Calculated properties

When the barium manganese nitride BaMnN3 (space group Cmcm, orthorhombic) is calculated with r²SCAN (remark: has imaginary modes; without LO-TO splitting), the highest zone-center phonon is 1384 cm-1.

We ran r2SCAN+SOC on n-type carriers in magnesium mercury selenide MgHgSe2 (space group Pmn21, orthorhombic) and found that its Seebeck coefficient at 600 K (doping 1e+18 per cm³) is -326 μV/K, its Seebeck coefficient at 600 K (doping 1e+19 per cm³) is -150 μV/K and its Seebeck coefficient at 600 K (doping 1e+20 per cm³) is -49 μV/K.

When double perovskite Sr2ScSbO6 (space group P21/c, monoclinic) (at 300 K) is calculated with r²SCAN, the lattice thermal conductivity within one 100 nm grain (a) is 2.7 W/(m K), the lattice thermal conductivity within one 100 nm grain (b) is 2.9 W/(m K) and the lattice thermal conductivity within one 100 nm grain (c) is 2.5 W/(m K).

We ran r2SCAN+SOC on n-type carriers in C4H7InO5 (space group Cmcm, orthorhombic) and found that its highest power factor over relaxation time (300 K) is 3.6 ×10¹⁰ W/(m K² s), its highest power factor over relaxation time (600 K) is 8.7 ×10¹⁰ W/(m K² s) and its highest power factor over relaxation time (900 K) is 13 ×10¹⁰ W/(m K² s).

We ran HSE06+SOC on electrons in InAlSe2 (space group C2/c) and found that its Seebeck coefficient at 600 K (doping 1e+18 per cm³) is -419 μV/K, its Seebeck coefficient at 600 K (doping 1e+19 per cm³) is -236 μV/K and its Seebeck coefficient at 600 K (doping 1e+20 per cm³) is -91 μV/K.

When the silver tin vanadium oxide AgSnVO5 (space group C2/c, monoclinic) is calculated with HSE, the electronic permittivity is 4.03, the refractive index is 2.01, the birefringence is 0.103, the reflectance below the gap is 0.112 and the electronic polarisability is 13.0 Å³ per formula unit.

We ran r2SCAN+rVV10 on the strontium gallium aluminum telluride SrGaAlTe4 (space group P4/nbm, tetragonal) (at 300 K) and found that its frequency below which heat is carried (50%) is 32 cm-1 and its frequency below which heat is carried (90%) is 84 cm-1.

We ran r²SCAN on Ba2AgF8 (space group Immm) (at 300 K) and found that its lattice thermal conductivity within one 100 nm grain (a) is 1.1 W/(m K), its lattice thermal conductivity within one 100 nm grain (b) is 1.4 W/(m K) and its lattice thermal conductivity within one 100 nm grain (c) is 0.89 W/(m K).